r²SCAN predicts that an O atom (bonded to 4 Zn at 1.89 to 2.04 Å) in amorphous Ga-Zn oxide (Ga:Zn = 1:5) (defect-free, quenched sample 4) (remark: such values missed their lab check; a learned potential made the glass) has an oxygen-17 quadrupolar coupling C_Q of 1.99 MHz and a quadrupole asymmetry parameter η of 0.43.